{"formula": "Ir(111), with a quarter layer of O in fcc hollows (2×2)", "case": "band of the C-H stretch of CH bonded to two C and Ir (the lower in wavenumber of 2 such; one mode per cell) at the reacting site after the step RuCp2 → Ru(C5H5)* + C5H5*, slab model with a cell area of 1.0 nm²", "xc": "PBEsol", "remark": "the product may have lower forms", "mean bond length ⟨r⟩ of the stretching bonds [Å]": 1.098}